Computed values

We ran DFT (r2SCAN) on an O atom (bonded to 2 Ga and 1 Zn; 2.57 Å from the defect) at interstitial H (charge -1; as H on metal; nearest metals Ga at 1.7 Å, Zn at 1.8 Å, Ga at 2.7 Å, Ga at 3.1 Å and In at 3.2 Å) in amorphous In-Ga-Zn oxide (In:Ga:Zn = 2:3:1) (remark: such values missed their lab check; a learned potential made the glass; usually not the lowest form at this charge) and found that its ¹⁷O QCC (C_Q) is 5.66 MHz and its quadrupolar asymmetry is 0.33. When the hydrolysis of the Ge-Ge bond in Ge(GeH3)(OH)2-GeH3 (a cluster model of germanium) in aqueous solution (in neat water with 4 additional explicit waters, associative route) is calculated with LC-ωPBE-D3(BJ)/SMD//B3LYP-D4 (remark: this method missed its lab check; the change with temperature is unreliable; ωB97M-V's barriers for Ge and SiGe are far above those from measured etch rates), the log10(k_Eyring/s⁻¹) per bond at 80 °C in pure water is -11.3 and the log10(k_Eyring/s⁻¹) per bond at 160 °C in pure water is -8.8. When (Mg, La) co-substituted perovskite BaTiO3 (1 Mg on Ti sites and 2 La on Ba sites per 8 formula units) (most favourable arrangement found, vanishing stress tensor, Amm2, pseudocubic setting a ≤ b ≤ c, single domain at 0 K, mechanically clamped) is calculated with DFT-LDA (remark: the same calculation in r2SCAN+rVV10 missed its lab check; a very soft mode makes the permittivity uncertain along one axis; functionals disagree on whether it's polar; the cell is polar, so this may be a frozen ferroelectric's response), the lowest eigenvalue of ε(0) is 56.8, the intermediate principal static relative permittivity is 82.1 and the largest principal static dielectric constant is 790. We ran DFT (r2SCAN) on an O atom (bonded to 3 In; 2.72 Å from the defect) at an O vacancy holding one H (charge -1; as H on metal; the missing O was bonded to 3 Ga; nearest metals Ga at 1.7 Å, Ga at 1.7 Å, Ga at 1.7 Å, Ga at 3.5 Å and Ga at 3.7 Å) in amorphous InGaZnO_x (In/Ga/Zn molar ratio 1/4/1) (remark: not checked against measurements; a learned potential made the glass; metals trap two of the electrons, and in HSE06 such forms are almost never as stable as charge +1; without the cell's charged background, about 0.2 eV higher per unit of positive charge; with the core hole its sign may differ) and found that its initial-state O 1s binding energy relative to the average for oxygen in the defect-free film is -0.88 eV and its O 1s binding energy shift in the initial-state approximation, relative to the same atom without the defect is -0.10 eV. When the Hf(Y)–Ca(Y) complex in cubic yttrium oxide in Ia-3 (charge 0, on the Y site with 6 O at 2.25 to 2.33 Å and the Y site with 6 O at 2.28 Å, atom: Ca with 6 O at 2.35 to 2.46 Å, part of the defect) is calculated with DFT (r2SCAN), the ground-state q_Bader(Ca) is 1.57 e. We ran hybrid DFT (HSE06) on a Li(Zr) center in monoclinic zirconia in P21/c (charge -2, spin 1/2, about C1 symmetry, nucleus: O with 2 Zr at 2.17 to 2.23 Å and 1 Li at 2.18 Å, with the most spin) (remark: this charge is never the stable one) and found that its spin-up minus spin-down p occupation in the atom's PAW sphere is 0.701 electrons. When one C atom on free-standing single-layer 1H-WSe2 with an opposite-face Se divacancy of minimal separation is calculated with r2SCAN+rVV10 (remark: r2SCAN+rVV10 missed the one such barrier measured; bonds of the sheet break open), the saddle-point energy for passage through the sheet relative to the isolated atom is -7.94 eV. We ran HSE06 ΔSCF on r2SCAN+rVV10 geometries on an O atom (in C3H7O; bonded to C, and to Ga of the surface) of reacted iPrOH (split into C3H7O (on Ga) and H (on N)) on bare GaN(10-10) (coverage 1.01 per nm²) (remark: not checked against measurements; other products may be lower) and found that its O 1s core-level shift (CLS) vs. O bonded to H and C in gas-phase iPrOH is -3.32 eV.